[TM] ordered Hf₀.₇₅Zr₀.₂₅O₂ [P-42m, tetragonal] (remark: doubtful: it includes the strain energy of another functional's geometry): mixing enthalpy with respect to P4/nbm ZrO₂ and P4/nbm HfO₂ = 1.742 meV atom⁻¹